Computed values

1. arsenopyrite-type RuSbTe [P21/c], holes: r²SCAN with spin–orbit coupling (remark: The undoped crystal's own electrons and holes change the coefficient by 10 μV/K or more up to 10¹⁸ per cm³ at 600 K and up to 10¹⁹ at 900 K, and the second set's often at heavier doping and lower temperature too. Those values hang on the gap, and on giving electrons and holes the same relaxation time. r2SCAN usually makes a gap too narrow. HSE06 gives these bands a gap of 1.05 eV) Seebeck coefficient at 900 K (doping 1e+18 per cm³) 133 μV/K, Seebeck coefficient at 900 K (doping 1e+19 per cm³) 352 μV/K, Seebeck coefficient at 900 K (doping 1e+20 per cm³) 322 μV/K, Seebeck coefficient at 900 K (doping 1e+21 per cm³) 158 μV/K
2. rhombohedral InZnAsTe [#160], CB electrons: r²SCAN with spin–orbit coupling (remark: The undoped crystal's own electrons and holes change the coefficient by 10 μV/K or more up to 10¹⁸ per cm³ at 900 K, and the second set's often at heavier doping and lower temperature too. Those values hang on the gap, and on giving electrons and holes the same relaxation time. r2SCAN usually makes a gap too narrow. HSE06 gives these bands a gap of 0.81 eV) Seebeck coefficient at 900 K (doping 1e+18 per cm³) -246 μV/K, Seebeck coefficient at 900 K (doping 1e+19 per cm³) -134 μV/K
3. monoclinic C₇H₇MgNO₆ [#15], CB electrons: r²SCAN with spin–orbit coupling Seebeck coefficient at 900 K (doping 1e+18 per cm³) -791 μV/K, Seebeck coefficient at 900 K (doping 1e+19 per cm³) -592 μV/K, Seebeck coefficient at 900 K (doping 1e+20 per cm³) -394 μV/K, Seebeck coefficient at 900 K (doping 1e+21 per cm³) -195 μV/K
4. orthorhombic Bi₂Se₂S [#71], CB electrons: r²SCAN with spin–orbit coupling (remark: The undoped crystal's own electrons and holes change the coefficient by 10 μV/K or more up to 10¹⁸ per cm³ at 300 K, up to 10¹⁹ at 600 K and up to 10²⁰ at 900 K, and the second set's often at heavier doping and lower temperature too. Those values hang on the gap, and on giving electrons and holes the same relaxation time. r2SCAN usually makes a gap too narrow. HSE06 gives these bands a gap of 0.10 eV) Seebeck coefficient at 900 K (doping 1e+18 per cm³) -73 μV/K, Seebeck coefficient at 900 K (doping 1e+19 per cm³) -93 μV/K, Seebeck coefficient at 900 K (doping 1e+20 per cm³) -165 μV/K, Seebeck coefficient at 900 K (doping 1e+21 per cm³) -84 μV/K
5. tetragonal ordered In₀.₇₅Al₀.₂₅Sb [#121], CB electrons: HSE06 with spin–orbit coupling Seebeck coefficient at 900 K (doping 1e+18 per cm³) -324 μV/K, Seebeck coefficient at 900 K (doping 1e+19 per cm³) -210 μV/K, Seebeck coefficient at 900 K (doping 1e+20 per cm³) -160 μV/K
6. monoclinic ordered K₁.₅Na₀.₅WO₄ [#15], CB electrons: r²SCAN with spin–orbit coupling (remark: The electrons are so heavy that they may hop rather than move in bands, which the calculation assumes) Seebeck coefficient at 900 K (doping 1e+18 per cm³) -801 μV/K, Seebeck coefficient at 900 K (doping 1e+19 per cm³) -603 μV/K, Seebeck coefficient at 900 K (doping 1e+20 per cm³) -405 μV/K, Seebeck coefficient at 900 K (doping 1e+21 per cm³) -213 μV/K
7. monoclinic Rb₂CO₃ [#14], CB electrons: HSE06 with spin–orbit coupling Seebeck coefficient at 900 K (doping 1e+18 per cm³) -563 μV/K, Seebeck coefficient at 900 K (doping 1e+19 per cm³) -366 μV/K, Seebeck coefficient at 900 K (doping 1e+20 per cm³) -180 μV/K
8. Ho2Be2SiO7 [P-421m], electrons: HSE06 Seebeck coefficient at 900 K (doping 1e+18 per cm³) -561 μV/K, Seebeck coefficient at 900 K (doping 1e+19 per cm³) -364 μV/K, Seebeck coefficient at 900 K (doping 1e+20 per cm³) -178 μV/K, Seebeck coefficient at 900 K (doping 1e+21 per cm³) -51 μV/K
9. triclinic PdTeI₂ [#2], CB electrons: r²SCAN with spin–orbit coupling (remark: The undoped crystal's own electrons and holes change the coefficient by 10 μV/K or more up to 10¹⁸ per cm³ at 300 K, up to 10¹⁹ at 600 K and up to 10²⁰ at 900 K, and the second set's often at heavier doping and lower temperature too. Those values hang on the gap, and on giving electrons and holes the same relaxation time. r2SCAN usually makes a gap too narrow. HSE06 gives these bands a gap of 0.49 eV) Seebeck coefficient at 900 K (doping 1e+18 per cm³) -76 μV/K, Seebeck coefficient at 900 K (doping 1e+19 per cm³) -100 μV/K, Seebeck coefficient at 900 K (doping 1e+20 per cm³) -196 μV/K, Seebeck coefficient at 900 K (doping 1e+21 per cm³) -110 μV/K
10. monoclinic HgAg₂GeSeS₃ [#8], hole carriers: r²SCAN with spin–orbit coupling (remark: The undoped crystal's own electrons and holes change the coefficient by 10 μV/K or more up to 10¹⁹ per cm³ at 600 K and up to 10²⁰ at 900 K, and the second set's often at heavier doping and lower temperature too. Those values, of which some even have their sign reversed, hang on the gap, and on giving electrons and holes the same relaxation time. r2SCAN usually makes a gap too narrow. HSE06 gives these bands a gap of 1.04 eV) Seebeck coefficient at 900 K (doping 1e+18 per cm³) -150 μV/K, Seebeck coefficient at 900 K (doping 1e+19 per cm³) 85 μV/K, Seebeck coefficient at 900 K (doping 1e+20 per cm³) 353 μV/K, Seebeck coefficient at 900 K (doping 1e+21 per cm³) 175 μV/K
11. rhombohedral InLaPO [#166], hole carriers: HSE06 with spin–orbit coupling Seebeck coefficient at 900 K (doping 1e+18 per cm³) 722 μV/K, Seebeck coefficient at 900 K (doping 1e+19 per cm³) 524 μV/K, Seebeck coefficient at 900 K (doping 1e+20 per cm³) 327 μV/K, Seebeck coefficient at 900 K (doping 1e+21 per cm³) 142 μV/K
12. monoclinic Mo₃Bi₁₀O₂₄ [#5], hole carriers: r²SCAN with spin–orbit coupling (remark: The holes are so heavy that they may hop rather than move in bands, which the calculation assumes) Seebeck coefficient at 900 K (doping 1e+18 per cm³) 819 μV/K, Seebeck coefficient at 900 K (doping 1e+19 per cm³) 620 μV/K, Seebeck coefficient at 900 K (doping 1e+20 per cm³) 422 μV/K, Seebeck coefficient at 900 K (doping 1e+21 per cm³) 224 μV/K
13. Péligot's salt (CrKO₃Cl), hole carriers: r²SCAN with spin–orbit coupling (remark: The holes are so heavy that they may hop rather than move in bands, which the calculation assumes) Seebeck coefficient at 900 K (doping 1e+18 per cm³) 823 μV/K, Seebeck coefficient at 900 K (doping 1e+19 per cm³) 625 μV/K, Seebeck coefficient at 900 K (doping 1e+20 per cm³) 426 μV/K, Seebeck coefficient at 900 K (doping 1e+21 per cm³) 225 μV/K
14. hexagonal BaSb [#189], CB electrons: HSE06 with spin–orbit coupling Seebeck coefficient at 900 K (doping 1e+18 per cm³) -325 μV/K, Seebeck coefficient at 900 K (doping 1e+19 per cm³) -388 μV/K, Seebeck coefficient at 900 K (doping 1e+20 per cm³) -233 μV/K, Seebeck coefficient at 900 K (doping 1e+21 per cm³) -92 μV/K
15. V2MoO8 [Cmm2], electrons: r²SCAN with spin–orbit coupling (remark: The undoped crystal's own electrons and holes change the coefficient by 10 μV/K or more up to 10¹⁸ per cm³ at 900 K, and the second set's often at heavier doping and lower temperature too. Those values hang on the gap, and on giving electrons and holes the same relaxation time. r2SCAN usually makes a gap too narrow. HSE06 gives these bands a gap of 2.12 eV) Seebeck coefficient at 900 K (doping 1e+18 per cm³) -590 μV/K, Seebeck coefficient at 900 K (doping 1e+19 per cm³) -528 μV/K, Seebeck coefficient at 900 K (doping 1e+20 per cm³) -333 μV/K, Seebeck coefficient at 900 K (doping 1e+21 per cm³) -146 μV/K
16. orthorhombic MgAg₂GeS₄ [#31], hole carriers: r²SCAN with spin–orbit coupling Seebeck coefficient at 900 K (doping 1e+18 per cm³) 737 μV/K, Seebeck coefficient at 900 K (doping 1e+19 per cm³) 539 μV/K, Seebeck coefficient at 900 K (doping 1e+20 per cm³) 342 μV/K, Seebeck coefficient at 900 K (doping 1e+21 per cm³) 156 μV/K
17. ErAs [Fm-3m], electrons: HSE06 Seebeck coefficient at 900 K (doping 1e+18 per cm³) -14 μV/K, Seebeck coefficient at 900 K (doping 1e+19 per cm³) -15 μV/K, Seebeck coefficient at 900 K (doping 1e+20 per cm³) -18 μV/K, Seebeck coefficient at 900 K (doping 1e+21 per cm³) -37 μV/K
18. orthorhombic MoNa₅O₄N [#63], CB electrons: HSE06 with spin–orbit coupling Seebeck coefficient at 900 K (doping 1e+18 per cm³) -759 μV/K, Seebeck coefficient at 900 K (doping 1e+19 per cm³) -561 μV/K, Seebeck coefficient at 900 K (doping 1e+20 per cm³) -362 μV/K, Seebeck coefficient at 900 K (doping 1e+21 per cm³) -164 μV/K
19. triclinic TiAg₂BaSe₃S [#1], CB electrons: r²SCAN with spin–orbit coupling (remark: The undoped crystal's own electrons and holes change the coefficient by 10 μV/K or more up to 10¹⁸ per cm³ at 600 K and up to 10¹⁹ at 900 K, and the second set's often at heavier doping and lower temperature too. Those values, of which some even have their sign reversed, hang on the gap, and on giving electrons and holes the same relaxation time. r2SCAN usually makes a gap too narrow. HSE06 gives these bands a gap of 1.33 eV) Seebeck coefficient at 900 K (doping 1e+18 per cm³) 188 μV/K, Seebeck coefficient at 900 K (doping 1e+19 per cm³) -424 μV/K, Seebeck coefficient at 900 K (doping 1e+20 per cm³) -352 μV/K, Seebeck coefficient at 900 K (doping 1e+21 per cm³) -171 μV/K
20. orthorhombic AlTl₂F₅ [#63], CB electrons: r²SCAN with spin–orbit coupling Seebeck coefficient at 900 K (doping 1e+18 per cm³) -647 μV/K, Seebeck coefficient at 900 K (doping 1e+19 per cm³) -450 μV/K, Seebeck coefficient at 900 K (doping 1e+20 per cm³) -258 μV/K, Seebeck coefficient at 900 K (doping 1e+21 per cm³) -95 μV/K
21. CdIn4P4S [R3m], holes: r²SCAN with spin–orbit coupling (remark: The undoped crystal's own electrons and holes change the coefficient by 10 μV/K or more up to 10¹⁸ per cm³ at 900 K, and the second set's often at heavier doping and lower temperature too. Those values hang on the gap, and on giving electrons and holes the same relaxation time. r2SCAN usually makes a gap too narrow. HSE06 gives these bands a gap of 1.28 eV) Seebeck coefficient at 900 K (doping 1e+18 per cm³) 592 μV/K, Seebeck coefficient at 900 K (doping 1e+19 per cm³) 431 μV/K, Seebeck coefficient at 900 K (doping 1e+20 per cm³) 239 μV/K, Seebeck coefficient at 900 K (doping 1e+21 per cm³) 97 μV/K
22. rhombohedral ordered Sr₀.₅Ca₀.₅Te₀.₅Se₀.₅ [#160], hole carriers: r²SCAN with spin–orbit coupling Seebeck coefficient at 900 K (doping 1e+18 per cm³) 594 μV/K, Seebeck coefficient at 900 K (doping 1e+19 per cm³) 398 μV/K, Seebeck coefficient at 900 K (doping 1e+20 per cm³) 219 μV/K, Seebeck coefficient at 900 K (doping 1e+21 per cm³) 91 μV/K
23. orthorhombic Ga₂SrB₂O₇ [#63], hole carriers: r²SCAN with spin–orbit coupling (remark: The holes are so heavy that they may hop rather than move in bands, which the calculation assumes) Seebeck coefficient at 900 K (doping 1e+18 per cm³) 857 μV/K, Seebeck coefficient at 900 K (doping 1e+19 per cm³) 659 μV/K, Seebeck coefficient at 900 K (doping 1e+20 per cm³) 460 μV/K, Seebeck coefficient at 900 K (doping 1e+21 per cm³) 262 μV/K
24. AlV3O9 [C2/c], electrons: r²SCAN with spin–orbit coupling (remark: The electrons are so heavy that they may hop rather than move in bands, which the calculation assumes) Seebeck coefficient at 900 K (doping 1e+18 per cm³) -789 μV/K, Seebeck coefficient at 900 K (doping 1e+19 per cm³) -590 μV/K, Seebeck coefficient at 900 K (doping 1e+20 per cm³) -392 μV/K, Seebeck coefficient at 900 K (doping 1e+21 per cm³) -194 μV/K
25. trigonal Al₂SrSi₂O₈ [#165], hole carriers: HSE06 with spin–orbit coupling Seebeck coefficient at 900 K (doping 1e+18 per cm³) 802 μV/K, Seebeck coefficient at 900 K (doping 1e+19 per cm³) 604 μV/K, Seebeck coefficient at 900 K (doping 1e+20 per cm³) 406 μV/K, Seebeck coefficient at 900 K (doping 1e+21 per cm³) 210 μV/K
26. Sc2O2(SeO3) [P21/c], electrons: r²SCAN with spin–orbit coupling Seebeck coefficient at 900 K (doping 1e+18 per cm³) -742 μV/K, Seebeck coefficient at 900 K (doping 1e+19 per cm³) -544 μV/K, Seebeck coefficient at 900 K (doping 1e+20 per cm³) -346 μV/K, Seebeck coefficient at 900 K (doping 1e+21 per cm³) -154 μV/K
27. tetragonal GaCd₂AgS₄ [#121], CB electrons: HSE06 with spin–orbit coupling Seebeck coefficient at 900 K (doping 1e+18 per cm³) -423 μV/K, Seebeck coefficient at 900 K (doping 1e+19 per cm³) -232 μV/K, Seebeck coefficient at 900 K (doping 1e+20 per cm³) -84 μV/K
28. orthorhombic Li₂KBO₃ [#62], CB electrons: HSE06 with spin–orbit coupling Seebeck coefficient at 900 K (doping 1e+18 per cm³) -566 μV/K, Seebeck coefficient at 900 K (doping 1e+19 per cm³) -369 μV/K, Seebeck coefficient at 900 K (doping 1e+20 per cm³) -182 μV/K
29. La3SbO7 [Cmcm], holes: r²SCAN with spin–orbit coupling Seebeck coefficient at 900 K (doping 1e+18 per cm³) 757 μV/K, Seebeck coefficient at 900 K (doping 1e+19 per cm³) 559 μV/K, Seebeck coefficient at 900 K (doping 1e+20 per cm³) 361 μV/K, Seebeck coefficient at 900 K (doping 1e+21 per cm³) 171 μV/K
30. monoclinic Ag₃SiF₇ [#8], CB electrons: HSE06 with spin–orbit coupling Seebeck coefficient at 900 K (doping 1e+18 per cm³) -574 μV/K, Seebeck coefficient at 900 K (doping 1e+19 per cm³) -376 μV/K, Seebeck coefficient at 900 K (doping 1e+20 per cm³) -189 μV/K
31. tetragonal AlGaBaS₄ [#125], CB electrons: HSE06 with spin–orbit coupling Seebeck coefficient at 900 K (doping 1e+18 per cm³) -525 μV/K, Seebeck coefficient at 900 K (doping 1e+19 per cm³) -329 μV/K, Seebeck coefficient at 900 K (doping 1e+20 per cm³) -154 μV/K
32. monoclinic ordered PbZr₀.₅Ti₀.₅O₃ [#8], CB electrons: HSE06 with spin–orbit coupling Seebeck coefficient at 900 K (doping 1e+18 per cm³) -653 μV/K, Seebeck coefficient at 900 K (doping 1e+19 per cm³) -456 μV/K, Seebeck coefficient at 900 K (doping 1e+20 per cm³) -264 μV/K, Seebeck coefficient at 900 K (doping 1e+21 per cm³) -107 μV/K